| Formula | Symmetry | System | Functional | Cleaving energy [J m-2] |
|---|---|---|---|---|
| Sn2PtS4Se2 | Cm | sheet, 1 layer | r2SCAN+D3(BJ) | 0.32 |
| W2Se3Te | P2/m, monoclinic | ultrathin sheet, thickness 1 layer | r2SCAN+D3(BJ) | 0.46 |
| Sb4S2SeTe3 | Cm | sheet, 3 layers | r2SCAN+D3(BJ) | 0.42 |
| ZrTl2Br6 | R-3, rhombohedral | ultrathin sheet, thickness 1 layer | rVV10 | 0.30 |
| Co2MnSe6 | C2/m, monoclinic | ultrathin sheet, thickness 1 layer | LDA | 0.44 |
| MgBi2Te4 | R-3m | sheet, 1 layer | PET-OMat-S+D3(BJ) (machine-learned potential) | 0.42 |
| Zr2S3Se | Pmn2_1, orthorhombic | ultrathin sheet, thickness 1 layer | HSE06+D3 | 0.23 |
| HfSTe | P3m1, trigonal | ultrathin sheet, 3-layer | rVV10 | 0.42 |
| AgGeSeS2 | C2/m, monoclinic | ultrathin sheet, 2-layer | rVV10 | 0.41 |
| PtSn2Se6 | P-31m, trigonal | ultrathin sheet, 4-layer | r2SCAN+rVV10+SOC | 0.29 |
| VHf2S2Se4 | Cm, monoclinic | ultrathin sheet, 2-layer | r2SCAN+D3(BJ) | 0.37 |
| Ag2RuBr6 | R-3 | sheet, 1 layer | BEEF-vdW | 0.18 |
| sodium hexachlorozirconate | R-3, rhombohedral | ultrathin sheet, 2-layer | r2SCAN+D3(BJ) | 0.19 |
| ZrTeS4 | P2/m | sheet, 1 layer | r2SCAN+D3(BJ) | 0.31 |
| Cu2HfSe3 | P21/m | sheet, 1 layer | rVV10 | 0.39 |
| SnGeTe3 | P-31m, trigonal | ultrathin sheet, thickness 1 layer | rVV10 | 0.44 |
| CoAlCl6 | C2 | sheet, 1 layer | rVV10 | 0.26 |
| W2Mo3S9Se | Cm | sheet, 1 layer | rVV10 | 0.46 |
| HfZrSnS6 | R3 | sheet, 3 layers | rVV10 | 0.37 |
| GaSeF | Pnnm, orthorhombic | ultrathin sheet, thickness 1 layer | rev-vdW-DF2 | 0.33 |
| Hg4TeSO8 | P2, monoclinic | ultrathin sheet, thickness 1 layer | r2SCAN+D3(BJ) | 0.52 |
| PbAt2 | R-3m | sheet, 1 layer | r2SCAN+rVV10 | 0.20 |
| Sn2PtS5Se | Cm | sheet, 1 layer | rVV10 | 0.38 |
| Pt2Se3Te | Pm, monoclinic | ultrathin sheet, 2-layer | rVV10 | 0.59 |
| TiSn4S5Se5 | Cm | sheet, 2 layers | r2SCAN+rVV10 | 0.29 |
| Pt2HfS3Se3 | Cm, monoclinic | ultrathin sheet, 2-layer | HSE06+D3 | 0.30 |
| Hf2PSe2 | R-3m, rhombohedral | ultrathin sheet, 3-layer | r2SCAN+D3(BJ) | 0.44 |
| Sn3S4Se2 | C2/m | sheet, 2 layers | r2SCAN+D3(BJ) | 0.29 |
| VHf2Te6 | C2/m, monoclinic | ultrathin sheet, thickness 1 layer | r2SCAN+D3(BJ) | 0.34 |
| WSSe | Pm, monoclinic | ultrathin sheet, 2-layer | r2SCAN+D3(BJ) | 0.48 |
| MgSb2F8 | C2/m, monoclinic | ultrathin sheet, thickness 1 layer | HSE06+D3 | 0.27 |
| TiS2 | R3m | sheet, 3 layers | r2SCAN+D3(BJ) | 0.42 |